Calculated properties

r2SCAN gives triclinic CaZn(SCN)4 (P-1) (remark: without LO-TO splitting) an ω_max(Γ) of 2167 cm-1.
r2SCAN predicts that orthorhombic InCl (indium monochloride) (Cmcm) (remark: without LO-TO splitting) has an ω_max(Γ) of 134 cm-1.